Relaxed structures from a DFT study of the etch step (*Ge)(*GeH)2GeCl + HF(g) → (*Ge)(*GeH)GeClF + *GeH2 (HF breaking the Ge-Ge chain bond) on Ge(110), with one H on each top Ge atom

They can include metastable forms, forms that only their symmetry keeps from distorting, and reference structures, such as a clean host or a free molecule. Many lattices were held, and may come from another functional. Learned potentials proposed many of the starting structures, and made any amorphous part.

A slab (1 Cl, 1 F, 60 Ge and 24 H atoms), relaxed in r2SCAN+rVV10 with the first 24 atoms held:
86
Lattice="11.9997 0 0 0 11.3135 0 0 0 25" pbc="T T F"
H 2 0.518 6
H 6 0.518 6
H 10 0.518 6
H 0 3.724 6
H 4 3.724 6
H 8 3.724 6
H 2 6.175 6
H 6 6.175 6
H 10 6.175 6
H 0 9.381 6
H 4 9.381 6
H 8 9.381 6
Ge 2 1.414 7.253
Ge 6 1.414 7.253
Ge 10 1.414 7.253
Ge 0 2.828 7.253
Ge 4 2.828 7.253
Ge 8 2.828 7.253
Ge 2 7.071 7.253
Ge 6 7.071 7.253
Ge 10 7.071 7.253
Ge 0 8.485 7.253
Ge 4 8.485 7.253
Ge 8 8.485 7.253
Ge 2.001 0.001 9.238
Ge 9.999 0 9.238
Ge 0.001 4.245 9.24
Ge 4.002 4.242 9.239
Ge 7.998 4.242 9.239
Ge 2.003 5.658 9.239
Ge 6 5.659 9.241
Ge 9.998 5.657 9.237
Ge 0 9.902 9.238
Ge 3.999 9.9 9.239
Ge 8.001 9.898 9.241
Ge 6.001 11.311 9.235
Ge 2.001 1.409 11.237
Ge 5.998 1.411 11.233
Ge 10 1.41 11.238
Ge 0.001 2.826 11.236
Ge 3.999 2.831 11.239
Ge 7.999 2.83 11.238
Ge 2 7.072 11.235
Ge 6 7.071 11.24
Ge 10.003 7.074 11.231
Ge 0.002 8.49 11.234
Ge 4.001 8.491 11.242
Ge 8 8.491 11.244
Ge 0.002 4.231 13.234
Ge 3.996 4.251 13.231
Ge 8 4.269 13.218
Ge 1.992 5.659 13.231
Ge 10.013 5.66 13.226
Ge 0.001 9.888 13.241
Ge 1.997 11.309 13.234
Ge 5.998 11.301 13.23
Ge 10.002 11.305 13.233
Ge 5.992 5.676 13.251
Ge 3.994 9.89 13.252
Ge 8.003 9.89 13.256
Ge 1.997 1.411 15.218
Ge 10.014 1.407 15.218
Ge 5.985 1.499 15.158
Ge 0.004 2.807 15.218
Ge 3.957 2.844 15.223
Ge 8.036 2.816 15.176
Ge 1.999 7.07 15.217
Ge 5.998 7.091 15.242
Ge 10.001 7.069 15.211
Ge 0 8.457 15.22
Ge 3.989 8.465 15.235
Ge 8.009 8.462 15.237
H 8.061 3.716 16.445
H 2.009 0.516 16.479
H 9.982 0.52 16.484
H 3.963 3.729 16.476
H 11.998 3.708 16.477
H 10.009 6.149 16.456
H 1.995 6.156 16.467
H 5.994 6.168 16.484
H 3.945 9.367 16.487
H 8.059 9.359 16.491
H 11.995 9.366 16.473
Cl 6.026 0.244 16.965
H 6.821 3.626 17.625
F 6.047 3.828 18.1

A slab (1 Cl, 1 F, 60 Ge and 24 H atoms), relaxed in r2SCAN+rVV10 with the first 24 atoms held:
86
Lattice="11.9997 0 0 0 11.3135 0 0 0 25" pbc="T T F"
H 2 0.518 6
H 6 0.518 6
H 10 0.518 6
H 0 3.724 6
H 4 3.724 6
H 8 3.724 6
H 2 6.175 6
H 6 6.175 6
H 10 6.175 6
H 0 9.381 6
H 4 9.381 6
H 8 9.381 6
Ge 2 1.414 7.253
Ge 6 1.414 7.253
Ge 10 1.414 7.253
Ge 0 2.828 7.253
Ge 4 2.828 7.253
Ge 8 2.828 7.253
Ge 2 7.071 7.253
Ge 6 7.071 7.253
Ge 10 7.071 7.253
Ge 0 8.485 7.253
Ge 4 8.485 7.253
Ge 8 8.485 7.253
Ge 2.001 -0.001 9.236
Ge 3.999 4.245 9.238
Ge 7.997 4.243 9.238
Ge 11.998 4.242 9.239
Ge 1.998 5.658 9.238
Ge 5.998 5.661 9.243
Ge 9.998 5.657 9.237
Ge 0.001 9.9 9.24
Ge 3.999 9.897 9.241
Ge 8.001 9.896 9.242
Ge 6.001 11.309 9.234
Ge 9.999 11.312 9.238
Ge 2.002 1.408 11.235
Ge 5.999 1.413 11.228
Ge 9.998 1.408 11.238
Ge 0 2.822 11.233
Ge 3.998 2.83 11.235
Ge 8 2.83 11.236
Ge 1.997 7.071 11.235
Ge 5.996 7.071 11.244
Ge 10.002 7.074 11.231
Ge -0.001 8.494 11.242
Ge 3.997 8.491 11.246
Ge 7.998 8.488 11.247
Ge 1.999 0.01 13.242
Ge 10.002 0.002 13.242
Ge 0.001 4.227 13.233
Ge 3.997 4.241 13.232
Ge 8.003 4.261 13.22
Ge 1.992 5.652 13.228
Ge 5.994 5.666 13.248
Ge 10.014 5.657 13.221
Ge 0.003 9.898 13.247
Ge 5.998 11.292 13.22
Ge 3.987 9.892 13.259
Ge 8.01 9.891 13.258
Ge 5.999 1.516 15.117
Ge 1.985 1.413 15.239
Ge 10.002 1.423 15.226
Ge 3.954 2.837 15.235
Ge 8.032 2.846 15.204
Ge 11.997 2.816 15.227
Ge 1.998 7.064 15.213
Ge 6 7.087 15.236
Ge 10.009 7.064 15.207
Ge 0.004 8.458 15.219
Ge 3.988 8.459 15.238
Ge 8.016 8.453 15.234
H 1.981 0.492 16.476
H 9.977 0.525 16.486
H 7.983 3.728 16.466
H 11.993 3.73 16.475
H 4.009 3.752 16.467
H 1.989 6.149 16.463
H 10.019 6.147 16.455
H 6.001 6.169 16.482
H 8.064 9.341 16.496
H 0.002 9.358 16.479
H 3.947 9.354 16.497
Cl 6.087 0.216 16.95
H 4.484 1.108 17.994
F 3.74 1.588 18.305

A slab (1 Cl, 1 F, 60 Ge and 24 H atoms), relaxed in r2SCAN+rVV10 with the first 24 atoms held:
86
Lattice="11.9997 0 0 0 11.3135 0 0 0 25" pbc="T T F"
H 2 0.518 6
H 6 0.518 6
H 10 0.518 6
H 0 3.724 6
H 4 3.724 6
H 8 3.724 6
H 2 6.175 6
H 6 6.175 6
H 10 6.175 6
H 0 9.381 6
H 4 9.381 6
H 8 9.381 6
Ge 2 1.414 7.253
Ge 6 1.414 7.253
Ge 10 1.414 7.253
Ge 0 2.828 7.253
Ge 4 2.828 7.253
Ge 8 2.828 7.253
Ge 2 7.071 7.253
Ge 6 7.071 7.253
Ge 10 7.071 7.253
Ge 0 8.485 7.253
Ge 4 8.485 7.253
Ge 8 8.485 7.253
Ge 9.998 0 9.238
Ge -0.001 4.241 9.239
Ge 4 4.243 9.238
Ge 7.997 4.242 9.239
Ge 1.999 5.657 9.238
Ge 5.998 5.66 9.241
Ge 9.999 5.656 9.236
Ge 0 9.901 9.238
Ge 4 9.898 9.241
Ge 8 9.897 9.243
Ge 2.001 11.312 9.237
Ge 6.001 11.31 9.235
Ge 2.001 1.406 11.236
Ge 6 1.406 11.235
Ge 9.996 1.404 11.242
Ge -0.001 2.819 11.234
Ge 3.999 2.826 11.235
Ge 7.998 2.827 11.238
Ge 1.998 7.073 11.232
Ge 5.999 7.074 11.238
Ge 10.003 7.073 11.228
Ge 0 8.493 11.237
Ge 3.999 8.492 11.245
Ge 8.001 8.489 11.247
Ge 2.002 0 13.238
Ge 0.002 4.229 13.228
Ge 3.998 4.253 13.22
Ge 8.004 4.268 13.218
Ge 1.992 5.657 13.224
Ge 5.995 5.674 13.244
Ge 10.017 5.661 13.221
Ge 0.004 9.894 13.244
Ge 6.006 11.282 13.225
Ge 9.998 11.303 13.243
Ge 3.992 9.887 13.26
Ge 8.009 9.869 13.275
Ge 5.993 1.489 15.136
Ge 1.999 1.422 15.221
Ge 10.016 1.416 15.226
Ge 0.005 2.819 15.222
Ge 3.973 2.839 15.204
Ge 8.03 2.82 15.18
Ge 1.997 7.063 15.212
Ge 5.99 7.081 15.24
Ge 10.016 7.057 15.215
Ge 0.002 8.457 15.216
Ge 3.986 8.46 15.24
Ge 8.014 8.434 15.261
H 10.067 6.124 16.447
H 2.012 0.524 16.481
H 9.986 0.527 16.491
H 0 3.727 16.476
H 4.015 3.723 16.465
H 7.986 3.691 16.466
H 1.986 6.144 16.458
H 5.955 6.145 16.469
H 8.054 9.335 16.512
H 0.003 9.361 16.473
H 3.945 9.355 16.497
Cl 6.011 0.254 16.959
H 8.008 5.003 17.585
F 8.029 5.733 18.16

A slab (1 Cl, 1 F, 60 Ge and 24 H atoms), relaxed in r2SCAN+rVV10 with the first 24 atoms held:
86
Lattice="11.9997 0 0 0 11.3135 0 0 0 25" pbc="T T F"
H 2 0.518 6
H 6 0.518 6
H 10 0.518 6
H 0 3.724 6
H 4 3.724 6
H 8 3.724 6
H 2 6.175 6
H 6 6.175 6
H 10 6.175 6
H 0 9.381 6
H 4 9.381 6
H 8 9.381 6
Ge 2 1.414 7.253
Ge 6 1.414 7.253
Ge 10 1.414 7.253
Ge 0 2.828 7.253
Ge 4 2.828 7.253
Ge 8 2.828 7.253
Ge 2 7.071 7.253
Ge 6 7.071 7.253
Ge 10 7.071 7.253
Ge 0 8.485 7.253
Ge 4 8.485 7.253
Ge 8 8.485 7.253
Ge -0.001 4.241 9.239
Ge 4 4.243 9.238
Ge 7.998 4.242 9.239
Ge 1.999 5.658 9.237
Ge 6 5.659 9.241
Ge 9.999 5.657 9.238
Ge -0.001 9.9 9.239
Ge 3.999 9.897 9.242
Ge 8.001 9.897 9.242
Ge 2 11.311 9.236
Ge 6 11.308 9.234
Ge 9.999 11.312 9.237
Ge 2.001 1.405 11.236
Ge 5.999 1.408 11.232
Ge 10 1.405 11.237
Ge 0 2.822 11.234
Ge 3.999 2.826 11.234
Ge 8.001 2.824 11.233
Ge 1.996 7.073 11.232
Ge 5.999 7.071 11.24
Ge 10.002 7.072 11.233
Ge -0.001 8.492 11.239
Ge 3.999 8.489 11.246
Ge 8 8.489 11.246
Ge 10.002 0 13.242
Ge 0.001 4.23 13.232
Ge 8.003 4.25 13.218
Ge 3.997 4.251 13.219
Ge 1.991 5.655 13.223
Ge 6.001 5.664 13.241
Ge 10.009 5.653 13.223
Ge 0.001 9.894 13.246
Ge 2 11.312 13.239
Ge 5.999 11.287 13.227
Ge 3.99 9.884 13.261
Ge 8.01 9.886 13.259
Ge 6 1.52 15.119
Ge 1.997 1.421 15.219
Ge 10.005 1.425 15.221
Ge 0.003 2.816 15.221
Ge 3.963 2.848 15.211
Ge 8.036 2.849 15.211
Ge 1.995 7.06 15.212
Ge 6 7.076 15.234
Ge 10.003 7.06 15.21
Ge 3.989 8.45 15.238
Ge -0.001 8.453 15.218
Ge 8.009 8.451 15.236
H 2.01 0.522 16.478
H 9.989 0.525 16.48
H 0.004 3.724 16.474
H 3.995 3.739 16.462
H 8.003 3.743 16.461
H 1.985 6.14 16.457
H 10.013 6.142 16.457
H 6.001 6.152 16.475
H 3.952 9.345 16.496
H 8.045 9.345 16.495
H -0.001 9.355 16.476
Cl 5.998 0.262 16.979
H 5.989 2.096 18.1
F 5.983 3.003 18.336

A slab (1 Cl, 1 F, 60 Ge and 24 H atoms), relaxed in r2SCAN+rVV10 with the first 24 atoms held:
86
Lattice="11.9997 0 0 0 11.3135 0 0 0 25" pbc="T T F"
H 2 0.518 6
H 6 0.518 6
H 10 0.518 6
H 0 3.724 6
H 4 3.724 6
H 8 3.724 6
H 2 6.175 6
H 6 6.175 6
H 10 6.175 6
H 0 9.381 6
H 4 9.381 6
H 8 9.381 6
Ge 2 1.414 7.253
Ge 6 1.414 7.253
Ge 10 1.414 7.253
Ge 0 2.828 7.253
Ge 4 2.828 7.253
Ge 8 2.828 7.253
Ge 2 7.071 7.253
Ge 6 7.071 7.253
Ge 10 7.071 7.253
Ge 0 8.485 7.253
Ge 4 8.485 7.253
Ge 8 8.485 7.253
Ge 2.005 0.004 9.233
Ge 6.004 0.002 9.248
Ge 9.998 0.001 9.241
Ge 4.002 4.248 9.241
Ge 11.99 4.232 9.233
Ge 1.984 5.642 9.223
Ge 6.007 5.656 9.237
Ge 9.997 5.656 9.24
Ge 0.005 9.91 9.232
Ge 4.001 9.901 9.233
Ge 8.003 9.902 9.239
Ge 7.995 4.229 9.259
Ge 2.002 1.416 11.229
Ge 9.994 1.402 11.249
Ge 3.999 2.831 11.239
Ge 11.989 2.819 11.227
Ge 1.978 7.046 11.211
Ge 6.015 7.077 11.224
Ge 10.024 7.101 11.215
Ge 3.976 8.431 11.183
Ge 0.009 8.524 11.241
Ge 8.015 8.502 11.242
Ge 5.984 1.403 11.268
Ge 8.001 2.82 11.281
Ge 2.013 0.01 13.225
Ge 0 4.233 13.209
Ge 4.05 4.255 13.226
Ge 8.042 4.293 13.243
Ge 1.998 5.615 13.195
Ge 6.036 5.683 13.225
Ge 10.036 5.713 13.213
Ge 3.906 9.769 13.2
Ge 11.982 9.959 13.241
Ge 5.909 11.138 13.166
Ge 9.965 0.065 13.298
Ge 8.006 9.891 13.264
Ge 2.087 1.449 15.197
Ge 0.098 2.825 15.188
Ge 4.091 2.863 15.237
Ge 1.941 7.005 15.17
Ge 6.003 7.074 15.222
Ge 10.029 7.15 15.203
Ge 3.937 8.354 15.196
Ge 0.029 8.51 15.187
Ge 7.992 8.479 15.246
Ge 5.674 0.991 15.295
Ge 10.055 1.519 15.281
Ge 8.478 3.361 15.45
F 7.387 0.871 15.765
H 9.282 4.482 16.126
H 7.211 3.227 16.299
H 0.142 3.761 16.423
H 1.888 6.103 16.427
H 2.035 0.555 16.455
H 10.058 0.626 16.539
H 4.128 3.695 16.531
H 6.016 6.136 16.454
H 10.115 6.302 16.49
H 3.823 9.226 16.453
H 0.087 9.38 16.466
H 7.988 9.391 16.493
Cl 4.997 0.043 17.142

A slab (1 Cl, 1 F, 60 Ge and 24 H atoms), relaxed in r2SCAN+rVV10 with the first 24 atoms held:
86
Lattice="11.9997 0 0 0 11.3135 0 0 0 25" pbc="T T F"
H 2 0.518 6
H 6 0.518 6
H 10 0.518 6
H 0 3.724 6
H 4 3.724 6
H 8 3.724 6
H 2 6.175 6
H 6 6.175 6
H 10 6.175 6
H 0 9.381 6
H 4 9.381 6
H 8 9.381 6
Ge 2 1.414 7.253
Ge 6 1.414 7.253
Ge 10 1.414 7.253
Ge 0 2.828 7.253
Ge 4 2.828 7.253
Ge 8 2.828 7.253
Ge 2 7.071 7.253
Ge 6 7.071 7.253
Ge 10 7.071 7.253
Ge 0 8.485 7.253
Ge 4 8.485 7.253
Ge 8 8.485 7.253
Ge 2.001 0.003 9.243
Ge 5.995 0.002 9.245
Ge 9.995 0.005 9.234
Ge 0.01 4.232 9.233
Ge 7.996 4.248 9.24
Ge 10.016 5.641 9.222
Ge 2.002 5.657 9.241
Ge 5.991 5.656 9.237
Ge 3.996 9.901 9.239
Ge 7.999 9.901 9.233
Ge 11.994 9.91 9.233
Ge 4.004 4.229 9.261
Ge 9.997 1.418 11.228
Ge 0.009 2.822 11.229
Ge 7.999 2.832 11.238
Ge 10.023 7.043 11.21
Ge 1.976 7.1 11.218
Ge 5.982 7.077 11.225
Ge 8.024 8.427 11.179
Ge 3.983 8.503 11.243
Ge 11.99 8.523 11.242
Ge 2.004 1.404 11.25
Ge 6.014 1.405 11.264
Ge 3.997 2.822 11.286
Ge 9.984 0.009 13.222
Ge 11.998 4.235 13.214
Ge 7.949 4.261 13.222
Ge 10.002 5.62 13.196
Ge 1.966 5.714 13.22
Ge 5.961 5.685 13.229
Ge 8.096 9.765 13.193
Ge 0.018 9.962 13.239
Ge 6.096 11.135 13.154
Ge 2.034 0.068 13.3
Ge 3.958 4.288 13.256
Ge 3.996 9.896 13.262
Ge 9.898 1.447 15.194
Ge 11.886 2.824 15.192
Ge 7.901 2.869 15.231
Ge 10.057 7.013 15.171
Ge 5.993 7.079 15.225
Ge 1.972 7.159 15.205
Ge 8.058 8.361 15.197
Ge 4.007 8.49 15.247
Ge 11.97 8.517 15.187
Ge 6.322 0.997 15.273
Ge 1.929 1.519 15.285
Ge 3.503 3.362 15.465
F 4.595 0.894 15.699
H 2.686 4.489 16.118
H 4.754 3.233 16.338
H 11.841 3.758 16.428
H 10.11 6.109 16.427
H 8.173 9.243 16.447
H 1.928 0.621 16.54
H 9.939 0.554 16.454
H 7.858 3.694 16.529
H 5.981 6.143 16.459
H 1.89 6.317 16.497
H 4.011 9.403 16.493
H 11.913 9.389 16.465
Cl 6.95 0.049 17.136

A slab (1 Cl, 1 F, 60 Ge and 24 H atoms), relaxed in r2SCAN+rVV10 with the first 24 atoms held:
86
Lattice="11.9997 0 0 0 11.3135 0 0 0 25" pbc="T T F"
H 2 0.518 6
H 6 0.518 6
H 10 0.518 6
H 0 3.724 6
H 4 3.724 6
H 8 3.724 6
H 2 6.175 6
H 6 6.175 6
H 10 6.175 6
H 0 9.381 6
H 4 9.381 6
H 8 9.381 6
Ge 2 1.414 7.253
Ge 6 1.414 7.253
Ge 10 1.414 7.253
Ge 0 2.828 7.253
Ge 4 2.828 7.253
Ge 8 2.828 7.253
Ge 2 7.071 7.253
Ge 6 7.071 7.253
Ge 10 7.071 7.253
Ge 0 8.485 7.253
Ge 4 8.485 7.253
Ge 8 8.485 7.253
Ge 2.012 0.009 9.232
Ge 4.005 4.232 9.25
Ge 7.988 4.232 9.235
Ge 11.994 4.235 9.233
Ge 1.997 5.643 9.228
Ge 5.997 5.659 9.239
Ge 9.994 5.654 9.234
Ge 0.017 9.918 9.223
Ge 4.004 9.907 9.239
Ge 7.993 9.906 9.239
Ge 9.999 11.305 9.231
Ge 6.004 0.015 9.28
Ge 2.003 1.392 11.247
Ge 9.991 1.391 11.23
Ge 8.005 2.824 11.234
Ge 11.992 2.799 11.211
Ge 1.996 7.052 11.218
Ge 5.986 7.088 11.223
Ge 10.027 7.145 11.173
Ge 0.028 8.525 11.22
Ge 3.976 8.48 11.221
Ge 7.99 8.506 11.24
Ge 5.993 1.391 11.348
Ge 4.002 2.81 11.255
Ge 8.115 4.404 13.086
Ge 4.05 4.214 13.25
Ge 11.995 4.244 13.164
Ge 2.013 5.598 13.187
Ge 6.033 5.663 13.199
Ge 10.091 5.774 13.152
Ge 1.983 0.001 13.267
Ge 9.976 0.004 13.251
Ge 3.924 9.802 13.277
Ge 7.996 9.868 13.284
Ge 11.984 9.9 13.251
Ge 5.931 11.188 13.347
H 6.848 2.284 14.515
Ge 8.123 3.016 15.025
Ge 1.925 1.469 15.223
Ge 9.975 1.48 15.195
Ge 11.957 2.871 15.161
Ge 1.943 6.96 15.178
Ge 6.007 7.025 15.208
Ge 10.015 7.077 15.21
Ge 3.943 8.301 15.214
Ge 0.017 8.45 15.217
Ge 3.942 2.849 15.291
Ge 7.995 8.43 15.252
Ge 5.593 1.041 15.543
H 7.751 3.741 16.321
H 11.963 3.789 16.408
H 1.891 6.043 16.424
H 6.024 6.083 16.437
H 10.037 6.088 16.401
H 1.805 0.588 16.481
H 9.91 0.659 16.497
F 7.09 1.04 16.511
H 3.923 3.754 16.537
H 3.862 9.098 16.518
H 0.077 9.341 16.481
H 7.987 9.341 16.501
Cl 4.566 0.005 17.204

A slab (1 Cl, 1 F, 60 Ge and 24 H atoms), relaxed in r2SCAN+rVV10 with the first 24 atoms held:
86
Lattice="11.9997 0 0 0 11.3135 0 0 0 25" pbc="T T F"
H 2 0.518 6
H 6 0.518 6
H 10 0.518 6
H 0 3.724 6
H 4 3.724 6
H 8 3.724 6
H 2 6.175 6
H 6 6.175 6
H 10 6.175 6
H 0 9.381 6
H 4 9.381 6
H 8 9.381 6
Ge 2 1.414 7.253
Ge 6 1.414 7.253
Ge 10 1.414 7.253
Ge 0 2.828 7.253
Ge 4 2.828 7.253
Ge 8 2.828 7.253
Ge 2 7.071 7.253
Ge 6 7.071 7.253
Ge 10 7.071 7.253
Ge 0 8.485 7.253
Ge 4 8.485 7.253
Ge 8 8.485 7.253
Ge 2.007 0.003 9.233
Ge 6.006 0.004 9.249
Ge 9.999 0.002 9.242
Ge 4.005 4.248 9.239
Ge 11.991 4.232 9.233
Ge 1.986 5.641 9.223
Ge 6.01 5.656 9.237
Ge 9.999 5.656 9.241
Ge 0.006 9.909 9.233
Ge 4.004 9.901 9.234
Ge 8.004 9.901 9.239
Ge 7.998 4.228 9.262
Ge 2.005 1.416 11.228
Ge 4.001 2.832 11.238
Ge 11.991 2.819 11.228
Ge 1.981 7.045 11.212
Ge 6.02 7.076 11.227
Ge 10.027 7.096 11.22
Ge 3.98 8.43 11.184
Ge 0.012 8.521 11.24
Ge 8.019 8.5 11.241
Ge 5.987 1.406 11.268
Ge 9.997 1.401 11.25
Ge 8.005 2.821 11.287
Ge 2.017 0.008 13.223
Ge 0.004 4.232 13.213
Ge 4.054 4.258 13.224
Ge 2.001 5.616 13.196
Ge 6.041 5.684 13.232
Ge 10.037 5.711 13.22
Ge 3.91 9.769 13.2
Ge 11.987 9.956 13.24
Ge 5.912 11.14 13.164
Ge 9.97 0.061 13.296
Ge 8.044 4.288 13.257
Ge 8.008 9.891 13.261
Ge 2.098 1.448 15.192
Ge 0.109 2.821 15.19
Ge 4.1 2.864 15.231
Ge 1.946 7.004 15.172
Ge 6.008 7.078 15.228
Ge 10.03 7.155 15.206
Ge 3.941 8.356 15.199
Ge 0.034 8.51 15.188
Ge 7.996 8.487 15.247
Ge 5.682 0.994 15.29
Ge 10.069 1.511 15.28
Ge 8.506 3.36 15.463
F 7.395 0.891 15.762
H 9.342 4.48 16.105
H 7.259 3.249 16.343
H 0.15 3.753 16.427
H 1.894 6.1 16.428
H 2.051 0.555 16.451
H 10.075 0.613 16.535
H 4.132 3.694 16.526
H 6.023 6.142 16.462
H 10.112 6.311 16.497
H 3.822 9.226 16.457
H 0.094 9.384 16.465
H 7.992 9.402 16.492
Cl 5.011 0.037 17.134
